First-principles data

* cubic Sr₂HfAlO₆ (space group Fm-3m, #225), zirconium substitutional on strontium, 1 of 8 replaced: HSE06 substitution energy -5.5 eV
* rhombohedral ScIn₂Se₄ (space group R-3m, #166), two-dimensional (2D) nanosheet, 2 monolayers: BEEF-vdW work function 4.4 eV
* rhombohedral InGa₆P₃As₄ (space group R3m, #160), germanium substitutional on gallium (site 1 of 6), 1 of 18 replaced: r²SCAN+rVV10 (remark: doubtful) net spin moment of the cell 0.375 μB, largest spin moment on one atom 0.059 μB
* K2CuIrH6 (space group P-3m1), (11-20) surface, 5.6 Å film: r2SCAN electron affinity 1.2 eV
* Mg4Ag2InGaS8 (space group Amm2): PBEsol electron effective mass 0.21 electron masses
* monoclinic Pb₄Cd₂S₃Se₃ (space group C2/m, #12), (010)-oriented surface, film thickness 12.4 Å: HISS+SOC (remark: doubtful: it includes the strain energy of another functional's geometry) surface energy 0.2 J/m²
* Ca5Mg4Y (space group P4/mmm), (110) surface, 5.5 Å film: r2SCAN (remark: doubtful) density of states within about 0.2 eV of the Fermi level 0.968 states/eV per atom
* Ba8Au2P (space group C2/m), (010) surface, 9.9 Å film: r2SCAN work function 2.2 eV
* monoclinic Nb₂CoSi₂ (space group C2/m, #12), (001)-oriented surface, film thickness 15.9 Å: r2SCAN surface energy 2.4 J/m²
* tetragonal Ni₃Ga₂Al (space group P4/mmm, #123): PBEsol density of states within about 0.2 eV of the Fermi level 0.431 states/eV per atom
* cubic MgPd₂Cu (space group Fm-3m, #225): HSE06 (remark: doubtful: it includes the strain energy of another functional's geometry) formation energy -0.6 eV per atom
* orthorhombic Zr₃SiC (space group Cmcm, #63), arsenic substitutional on silicon, 25% As substitution: vdW-DF density of states within about 0.4 eV of the Fermi level 0.587 states/eV per atom
* Ra2ScSbO6 (space group Fm-3m): PBEsol shear modulus (Hill average) 93.17 GPa, Young's modulus (Hill average) 230.6 GPa, elastic constant C11 256.7 GPa, elastic constant C12 91.38 GPa
* rhombohedral YLuSc₂O₆ (space group R3, #146), neutral native scandium interstitial, 40-atom supercell, referenced to the pure elements: HSE06 (remark: doubtful: it includes the strain energy of another functional's geometry) formation energy 4.5 eV
* L12 PtNi3 (space group Pm-3m), Ca substituting for Ni, 1 in 24: SOGGA11 (remark: doubtful) net spin moment of the cell 16.48 μB
* orthorhombic Ti₆Ru₅Ir (space group Immm, #71), hafnium substitutional on titanium (next to 2 Ir and 6 Ru), 1 of 12 replaced: r2SCAN substitution energy 0.3 eV
* tetragonal VNbMo₂O₁₀ (space group P4mm, #99): LDA density of states within about 0.4 eV of the Fermi level 0.299 states/eV per atom, spin polarisation near the Fermi level -0.83 %, largest spin moment on one atom 0.443 μB
* tetragonal InGaSb₂ (space group I-42d, #122), silicon substitutional on indium, 1 of 8 replaced: LDA (remark: doubtful: it includes the strain energy of another functional's geometry) substitution energy 1.1 eV
* GeSe, aluminum substitutional on germanium in a sheet, 6.25% Al substitution: HISS (remark: doubtful) electron affinity 3.3 eV
* orthorhombic TaIrSi (space group Pnma, #62), (001)-oriented surface, film thickness 7.3 Å: r²SCAN+D3(BJ) surface energy 3.5 J/m²
* Hf3RhAu2Al3 (space group P-62m): PET-MAD-S 1.6 (machine-learned potential) shear modulus (Hill average) 68.35 GPa, Young's modulus (Hill average) 177.6 GPa, elastic constant C11 228.4 GPa, elastic constant C12 95.73 GPa, elastic constant C13 121.8 GPa, elastic constant C33 191.4 GPa
* LaO, (110) film, about 10 Å thick: r2SCAN calculated band gap 0.0 eV
* BaSr2CaO4 (space group P4/mmm): SevenNet-0 (machine-learned potential) bulk modulus 83 GPa
* Cr3Si-type V₃Ge, chromium substitutional on germanium, 25% Cr substitution: r²SCAN+SOC density of states within about 0.4 eV of the Fermi level 1.022 states/eV per atom